Computed values

KCu2VS4 (space group Ama2); r2SCAN+rVV10; ΔE for S(s) release 0.99 eV atom⁻¹; mass of sulfur liberated in step 1 relative to initial sample mass 12.4 %
Ta3B8 (space group C2/m, monoclinic); DFT-r2SCAN; bulk modulus B 278 GPa